formula, space group, case, experiment, method, result
anatase TiO2, -, "(100) in-plane biaxial strain of +2%, no out-of-plane cell relaxation", "unstrained TiO2 (anatase, I41/amd): band gap = 3.2 eV (bulk)", r²SCAN, calculated band gap 2.52 eV
Rh2CdIn, P4/mmm, -, -, PET-OMat-S (machine-learned potential), G_VRH 62.81 GPa; E_Hill 163.9 GPa; second-order elastic constant C11 198.6 GPa; second-order elastic constant C12 111.7 GPa; second-order elastic constant C13 110.9 GPa; second-order elastic constant C33 193.3 GPa